Simulation summary

Within mBEEF, V_In× (site 3 of 5) in Sn3GaIn12 [P4/mmm, #123] (32-atom cell, from the pure elements) (remark: doubtful: it includes the strain energy of another functional's geometry) is found to have a defect formation enthalpy ΔHf of 0.05 eV. Within PET-MAD-S 1.6 (machine-learned potential), V_Ir× in ZnIrY [Cmcm, #63] (36-atom cell, from the pure elements) is found to have a defect formation enthalpy ΔHf of 1.89 eV. B_Pd× in Pd6Ba2BSb [C2/m, #12] (30-atom cell, from the pure elements) was studied in r2SCAN+SOC (remark: doubtful: it includes the strain energy of another functional's geometry), where its defect formation enthalpy ΔHf equals 1.68 eV. V_As× (4-fold site) in Cd2Mg2CsAs3 [Pmmm, #47] (32-atom cell, from the pure elements) was studied in r2SCAN+rVV10 (remark: doubtful: it includes the strain energy of another functional's geometry), where its defect formation enthalpy ΔHf equals 2.58 eV. Se_S× (next to 3 Zr) in Zr2HfS4Se2 [P-3m1, #164] (36-atom cell, from the pure elements) was studied in r2SCAN+D3(BJ), where its defect formation enthalpy ΔHf equals 0.50 eV. V_Nb× in SnPd6Nb [P4/mmm, #123] (32-atom cell, from the pure elements) was studied in r2SCAN, where its defect formation enthalpy ΔHf equals 1.58 eV. Within r2SCAN, La_Ca× in LaCaN4 [C2, #5] (24-atom cell, from the pure elements) is found to have a defect formation enthalpy ΔHf of -1.25 eV. Within HSE06, a neutral Te vacancy (site 6 of 6) in Cd3HgZn2Te6 [P1] (36-atom cell, from the pure elements) is found to have a defect formation enthalpy ΔHf of 1.87 eV. C_i× in In2Y6CO [Fm-3m, #225] (30-atom cell, from the pure elements) was studied in PET-OMAD-S (machine-learned potential), where its defect formation enthalpy ΔHf equals 0.75 eV. Within PBEsol, V_Pt× in Zn3PtLa4 [P4/mmm, #123] (32-atom cell, from the pure elements) is found to have a defect formation enthalpy ΔHf of 2.18 eV. V_Hf× in hafnium(III) iodide (HfI3) [P-31m, #162] (24-atom cell, I-rich) was studied in r2SCAN+D3(BJ), where its defect formation enthalpy ΔHf equals -4.56 eV. Within PBEsol, Al_As× in ordered In0.75Al0.25As0.25Sb0.75 [C2, #5] (48-atom cell, from the pure elements) (remark: doubtful) is found to have a defect formation enthalpy ΔHf of 1.91 eV. Within HSE06, V_W× (site 2 of 2) in ordered TaW0.75Mo0.25 [Pmmm, #47] (32-atom cell, from the pure elements) (remark: doubtful: it includes the strain energy of another functional's geometry) is found to have a defect formation enthalpy ΔHf of 3.57 eV. Within r2SCAN, Si_i× in NiPt3Ca2Si4 [P-4m2, #115] (30-atom cell, from the pure elements) is found to have a defect formation enthalpy ΔHf of 1.55 eV. Zn_Mg× (site 2 of 3) in ordered Mg0.375Hg0.125Zn0.5Te [P3m1, #156] (48-atom cell, from the pure elements) was studied in r2SCAN, where its defect formation enthalpy ΔHf equals 0.96 eV. Within HSE06, a neutral Li interstitial in Ba3Hf2MnO9 [P-3m1] (30-atom cell, from the pure elements) is found to have a defect formation enthalpy ΔHf of -0.13 eV. Within mBEEF, V_Hg× (site 1 of 2) in ordered Cd0.2Hg0.4Zn0.4Te [Cm, #8] (30-atom cell, from the pure elements) (remark: doubtful: it includes the strain energy of another functional's geometry) is found to have a defect formation enthalpy ΔHf of 1.63 eV. A neutral As vacancy (site 3 of 4) in In5AlAs6 [R3] (48-atom cell, from the pure elements) was studied in HSE06 (remark: doubtful: it includes the strain energy of another functional's geometry), where its defect formation enthalpy ΔHf equals 2.85 eV. A neutral Ru interstitial in LaRuRhAs2 [I-4m2] (25-atom cell, from the pure elements) was studied in HSE06 (remark: doubtful: it includes the strain energy of another functional's geometry), where its defect formation enthalpy ΔHf equals 1.78 eV. A neutral Cu-on-Ni antisite in NiCu2Si [I-4m2] (32-atom cell, from the pure elements) was studied in r2SCAN-L (remark: doubtful: it includes the strain energy of another functional's geometry), where its defect formation enthalpy ΔHf equals 0.57 eV. Within PBEsol, Ta_i× in TaCs2Br6 [Fm-3m, #225] (36-atom cell, from the pure elements) is found to have a defect formation enthalpy ΔHf of 3.28 eV. Br_Y× in a sheet of yttrium(III) bromide (YBr3) (32-atom cell, Br-rich) was studied in PBEsol, where its defect formation enthalpy ΔHf equals 1.51 eV. Within PBEsol, Al_As× (site 3 of 4) in AlIn6P3As4 [Cm, #8] (42-atom cell, from the pure elements) is found to have a defect formation enthalpy ΔHf of 0.74 eV. V_In× in ordered In0.25Ga0.75Se0.5S0.5 [P-3m1, #164] (48-atom cell, from the pure elements) was studied in rVV10, where its defect formation enthalpy ΔHf equals 2.33 eV. Within r2SCAN, a neutral N vacancy in Hf6NO [R-3] (32-atom cell, from the pure elements) (remark: doubtful) is found to have a defect formation enthalpy ΔHf of 3.96 eV. Within TM, In_Mg× (site 3 of 5) in ordered Mg3In0.75Ga0.25 [P4/mmm, #123] (32-atom cell, from the pure elements) (remark: doubtful: it includes the strain energy of another functional's geometry) is found to have a defect formation enthalpy ΔHf of -0.07 eV. Within r2SCAN, Vac_C× (site 2 of 3) in V2Ti3C5 [C2/m, #12] (30-atom cell, from the pure elements) is found to have a defect formation enthalpy ΔHf of 0.25 eV. Within SevenNet-l3i5 (machine-learned potential), Si_Co× (next to 8 Si) in Co3MoSi5 [I-4m2, #119] (36-atom cell, from the pure elements) is found to have a defect formation enthalpy ΔHf of 1.71 eV. V_Ba× in Ga2Mg3Ba [P-1, #2] (36-atom cell, from the pure elements) was studied in PBEsol, where its defect formation enthalpy ΔHf equals 3.26 eV. Within r2SCAN, Zn_In× (site 2 of 3) in SnIn4Zn3Ba2 [P-4m2, #115] (30-atom cell, from the pure elements) is found to have a defect formation enthalpy ΔHf of 0.59 eV. A neutral Sn vacancy (site 2 of 2) in Sn3Si3N8 [C2] (28-atom cell, from the pure elements) was studied in r2SCAN, where its defect formation enthalpy ΔHf equals 7.38 eV. V_Ba× in IrBaP [P213, #198] (48-atom cell, from the pure elements) was studied in HSE06 (remark: doubtful: it includes the strain energy of another functional's geometry), where its defect formation enthalpy ΔHf equals 3.72 eV.